We ran r²SCAN on substitutional F at the O site in a-InGaZnO with In:Ga:Zn = 2:1:2 (fourfold-coordinated O site, originally 1.88 Å from Zn, 2.07 Å from Ga, 2.16 and 2.34 Å from two In) (remark: a learned potential made the glass; not checked against measurements; one site in one model) and found that its Fermi level, counted upwards from the conduction band minimum, at which the ion takes two electrons and parts into a neutral O vacancy and a distant ion (charge +1) is 1.07 eV. We ran r²SCAN on an unsupported (110) film with a thickness of 1.13 nm, made of cubic cobalt disilicide [Fm-3m] (slab of 6 atomic layers, ordered N adlayer (5 atoms/nm²) on the top surface) (remark: this method missed its lab check on elements' work functions; the adsorbed layer is unstable against desorbing as molecules) and found that its mean work function φ (upper and lower surfaces) is 5.26 eV. We ran optB88-vdW//rev-vdW-DF2 on MoI<sub>4</sub>(ads) → MoI<sub>3</sub>(ads) + I(ads) on tetragonal MoSi<sub>2</sub>(112) (Si termination, Si precoverage 16.9 nm⁻²) (simulation cell of 1.24 nm² in the surface plane) (remark: the same calculation in rev-vdW-DF2 missed its lab check on clean surfaces' barriers; the layer has a lower arrangement that the search missed; the surface itself rearranges; counts from the reactant's rearranged layer) and found that its energy of the activated complex relative to the reactant in the gas phase is -3.27 eV. We ran r2SCAN+rVV10 on a short-circuited Mo(110)/Hf<sub>0.5</sub>Zr<sub>0.5</sub>O<sub>2</sub>(001)/Mo(110) capacitor with a polar Pca2_1 film (8 cation planes thick, ordered alloy, epitaxially strained bcc Mo, ideally abrupt interfaces, single polar domain, polarization with cubic fluorite as zero, directed toward the top, extra H atom between bottom-counted cation planes 4 and 5, one per 79 Å², neutral) (remark: not checked against measurements) and found that its closest H–O separation for the added H after ionic relaxation is 0.97 Å and its closest H–Hf separation for the added H after ionic relaxation is 2.41 Å. When Se-doped 3C-SiC (F-43m) with 3.12% of the Si sites substituted (1.5×10²¹ cm⁻³) (periodic doping, neutral charge state, lattice vectors held at pristine r2SCAN values, -43m symmetry at the dopant, SOC off) is calculated with TASK on r2SCAN geometries (remark: not checked against measurements; another form is close in energy, and other methods may prefer it), the Bloch spectral weight of the unfolded band at the Fermi level E<sub>F</sub> is 55 %, the projection of the band onto Se atoms at the Fermi surface is 18 % and the fraction of the band on the replaced host atom prior to doping, at the Fermi surface is 2.2 %. When thermal ALD of RuAl on Al/Ru-terminated RuAl(110) from Ru(acac)2(CO)2, then AlH3(N(CH3)3) (doses: 10 Pa for 2 s then 100 Pa for 10 s, with 5 s purges, acac: acetylacetonate) is calculated with a mean-field microkinetic model on optB88-vdW//rev-vdW-DF2 (worse than guessing on published processes) (remark: this model missed its lab check; the model has no sink for the precursor's carbon, so any that stays limits growth; the cycles deposit an excess of the co-reactant's metal, with solid Al2O3 favoured; the co-reactant alone keeps depositing its own metal), the net areal density of Al atoms added per cycle at 100 °C is 4.6e+06 atoms/nm², the net areal density of Ru atoms added per cycle at 100 °C is 0.00 atoms/nm², the net areal density of Al atoms added per cycle at 200 °C is 1.3e+07 atoms/nm² and the net areal density of Ru atoms added per cycle at 200 °C is 0.023 atoms/nm². When a C atom (bonded to 3 H and Si; one of 3 alike) of intact adsorbed SiMe3(OH) on amorphous HfO<sub>2</sub> with 6.7 OH groups/nm² (areal coverage of 0.84 per square nanometer) is calculated with HSE06 ΔSCF on r2SCAN+rVV10 geometries (remark: its lab check passed, but had no case like this; one small patch, and a learned potential made the glass), the binding energy E<sub>b</sub> of the carbon 1s level with respect to the vacuum level of the surface without adsorbates (calibrated to one measured line) is 288.89 eV. When O* on Mo(321) with 1.2 pre-adsorbed C<sub>6</sub>H<sub>6</sub>* per nm² (simulation cell of 1.67 nm² in the surface plane) is calculated with RPBE//rev-vdW-DF2 (remark: the same calculation in rev-vdW-DF2 missed its lab check on clean surfaces; the clean surface's cell may differ in width), the E<sub>ads</sub> − E<sub>ads</sub>(clean surface), positive if weaker is -0.24 eV. When the H<sub>i</sub>-Y<sub>Hf</sub> complex in hafnon (hafnium silicate) (lowest-energy structure taken separately for each charge) is calculated with HSE (remark: the pair may not be bound; not checked against measurements), the lowest eigenvalue of the elastic dipole tensor in charge state -2, with the Fermi level at the VBM (positive for lattice expansion) is 11.3 eV, the elastic dipole tensor, middle principal component, q = -2, E<sub>F</sub> at VBM, positive if the defect expands the lattice is 18.3 eV and the P<sub>max</sub>(q = -2, E<sub>F</sub> = E<sub>VBM</sub>), largest eigenvalue of the elastic dipole tensor (positive = expansion) is 26.2 eV. When the band of the symmetric N-C stretch of CH3 bonded to N (one mode per cell) at the reacting site after the step SiMe3(NMe2) → SiMe3* + NMe2* on bare buckled-dimer Ge(100)-p(2×2) surface (lateral cell size 1.3 nm²) is calculated with r2SCAN+rVV10 (remark: the product may have lower forms), the average length of the stretching bonds is 1.452 Å and the bond-projected interatomic force constant in Cartesian coordinates is 20.2 eV/Å². When the reaction Si-O + HBr → Si-Br + H-O of one molecule with one Si-O bond in a-MgSiO<sub>3</sub> (one site chosen for a low-lying TS, bond length 1.64 Å, attacked Si neighbors: 4 O, leaving O neighbors: 1 Si + 2 Mg, angles to the bond: 116°, 134°) is calculated with r2SCAN+rVV10 (remark: this method missed its lab check on reaction energies; a learned potential made the glass; other bonds change too; the search is unsure in glasses with a metal), the change in Gibbs free energy on reaction at 1 bar per gaseous species and 25 °C is 1.46 eV, the change in Gibbs free energy on reaction at 1 bar per gaseous species and 400 °C is 2.03 eV and the change in Gibbs free energy on reaction at 1 bar per gaseous species and 900 °C is 2.77 eV. When a bilayer of GaSe-type GaInSe2 (Se-Ga-In-Se from the bottom) with its upper layer shifted 5/12 of the cell's long diagonal from AbbA AbbA stacking (sites lettered from the bottom, anions in capitals, AbbA BccB is at 1/3) is calculated with r2SCAN+rVV10 (remark: not checked against measurements), the relative energy with respect to AbbA BccB stacking is 9.53 meV per unit cell, the interlayer distance between facing atomic planes is 3.274 Å and the electrostatic potential difference (vacuum above minus vacuum below) is -494.9 mV. When Y,F-codoped monoclinic Hf<sub>0.5</sub>Zr<sub>0.5</sub>O<sub>2</sub> (P21/c) with Y on 12.5% of cation sites and F on 6.25% of anion sites (stress-free, Hf<sub>14</sub>Zr<sub>14</sub>Y<sub>4</sub>O<sub>60</sub>F<sub>4</sub> SQS supercell, one configuration) is calculated with GGA-PBEsol (remark: not checked against measurements), the smallest pseudocubic lattice constant is 5.173 Å, the pseudocubic lattice parameter b<sub>pc</sub>, with a<sub>pc</sub> ≤ b<sub>pc</sub> ≤ c<sub>pc</sub> is 5.211 Å and the longest edge of the pseudocubic cell is 5.329 Å. When the reaction BH3 → BH2* + H* (dissociative adsorption) on pristine Rh(111) surface (0.99 nm² slab cell) is calculated with r2SCAN+rVV10 (remark: other bonds change too; r2SCAN+rVV10's magnetism here may be an artefact; the saddle covers only a later part of the step), the TS bond length of the B–H bond that is cleaved is 1.91 Å and the lower bound on the imaginary frequency of the transition state is 316 cm⁻¹. We ran r2SCAN on r2SCAN+rVV10 geometries on a C atom (bonded to H, N and C; one of 2 alike) of intact adsorbed pyridine on fluorinated wurtzite ZnO(10-10) with 11.9 F per nm² (areal coverage of 0.75 per square nanometer) (remark: the surface is metastable, as it has a lower form; a bond of the surface opens) and found that its C Bader charge (ground state) is 0.42 e, its net Bader charge of the core-ionized carbon atom, core-hole charge included is -0.72 e and its change in adsorbate Bader electron population from the ground state to the core-hole state (overestimates electron transfer) is 0.14. We ran rev-vdW-DF2 on the reaction Ir(EtCp)(chd)* → Ir(cyclo[C(CHCH3)CHCHCHCH])(chd)* + H* on Ir(211) precovered with 1.6 (EtCp) per nm² (1.82 nm² cell, chd: 1,3-cyclohexadiene) (remark: this method missed its lab check on clean surfaces' barriers) and found that its energy of the activated complex relative to the reactant in the gas phase is -2.24 eV. When a surface Zr atom (bonded to 6 O, and to F of the adsorbate; 1.5 Å below the adsorbate-free surface's top heavy atom; one of 2 alike) beside intact adsorbed WF6 on hydroxylated monoclinic ZrO2(-111), with 4.5 bridging OH per nm² (coverage 0.75 per nm²) is calculated with r2SCAN ΔSCF on r2SCAN+rVV10 geometries (remark: its lab check passed, but had no case like this; its calibration, in a metal, may not carry over; a bond of the surface opens; less sure for a transition metal in a compound), the binding energy E<sub>b</sub> of the zirconium 3d5/2 level with respect to the vacuum level of the surface without adsorbates (calibrated to one measured line) is 186.31 eV. We ran optB86b-vdW on r2SCAN geometries on vacancy-assisted Pd migration in cubic zirconium carbide [Fm-3m] (substitutional on the C site, paired with V_C) (remark: not checked against measurements) and found that its binding energy of the solute–vacancy pair (positive values mean binding) is 0.17 eV. When an In atom (bonded to 4 O at 2.07 to 2.25 Å; 2.3 Å from the defect's centre; 5.9 Å into the amorphous InGaZnO4 from the other interface) at an O vacancy (charge +2; 6.4 Å into the amorphous InGaZnO4 from the interface) in a stack of Al<sub>2</sub>O<sub>3</sub> on InGaZnO<sub>4</sub> (both amorphous) is calculated with r2SCAN ΔSCF on HSE06 geometries (remark: atoms' shifts narrowly missed their lab check; one small model of the interface; includes a wider rearrangement of the stack; atoms move off their sites; the defect has rebonded away from its first site), the In 3d core-level shift relative to the same atom in the defect-free structure is 0.87 eV. When gaseous Fe(chd)(CO)3⁺ (doublet, cation of: tricarbonyl(1,3-cyclohexadiene)iron) is calculated with ωB97X-D3(BJ), the ZPE is 4.142 eV. We ran PBEsol ΔSCF on HSE06 geometries on an O atom (bonded to 1 P at 1.69 Å, 1 Ge at 1.93 Å and 1 Hf at 2.30 Å; bonded to the added P; 0.1 Å into the amorphous HfO2 from the interface) at a Ge dangling bond (backed by two Ge and one O) with P in place of the Ge (charge 0; 0.3 Å into the Ge from the interface) in a stack of HfO2 on Ge(001) (remark: atoms' shifts narrowly missed their lab check; one small model of the interface; includes a wider rearrangement of the stack) and found that its O 1s core-level shift relative to the same atom in the defect-free structure is 0.57 eV, its O 1s binding-energy shift excluding final-state screening, vs. the same atom with no defect is 0.60 eV and its O 1s ΔBE, final-state part (with defect minus without, same atom) is -0.03 eV. When a surface Pt atom (bonded to 9 Pt, and to Al of the adsorbate; level with the adsorbate-free surface's top heavy atom; one of 3 alike) beside reacted AlEt3 (split into C2H5Al (on Pt) and 2 × C2H5 (on Pt)) on adsorbate-free Pt(111) (areal coverage of 0.94 per square nanometer) is calculated with r2SCAN ΔSCF on r2SCAN+rVV10 geometries (remark: its lab check passed, but had no case like this; other products may be lower), the E<sub>B</sub>(Pt 4f7/2) (E<sub>F</sub> = 0, calibrated to one experimental line) is 71.12 eV, the Pt 4f7/2 binding energy shift relative to the substrate peak is 0.06 eV, the initial-state component of the Pt 4f7/2 binding energy shift with respect to the substrate line is -0.28 eV and the final-state contribution to the Pt 4f7/2 core-level shift relative to the substrate peak is 0.34 eV. When the gas-phase protolysis YCp3 + HCOOH → Y(HCOO)Cp2 + CpH is calculated with transition-state theory with Eckart tunneling on ωB97M-V//ωB97X-D3(BJ) (remark: this method missed its lab check on rates; overstated, as the saddle lies below the reactants), the high-pressure-limit log₁₀(reaction efficiency per collision) at 100 °C is -2.1, the high-pressure-limit log₁₀(reaction efficiency per collision) at 200 °C is -2.7, the high-pressure-limit log₁₀(reaction efficiency per collision) at 300 °C is -3.1 and the high-pressure-limit log₁₀(reaction efficiency per collision) at 400 °C is -3.4. We ran PBEsol on HSE06 geometries on Hg<sub>Si</sub> in 4H-silicon carbide (4H polytype, charge +1, spin 3/2, on the hexagonal site of Si, about C3v symmetry, nucleus: C with 3 Si at 1.86 Å and 1 Hg at 2.19 Å, with the most spin, mean of 4 alike) and found that its isotropic ¹³C hyperfine coupling constant is 7.27 MHz, its dipolar ¹³C hyperfine coupling constant T (A∥ = a<sub>iso</sub> + 2T) is 8.94 MHz and its Voronoi atomic spin population ρ is 0.344 electrons.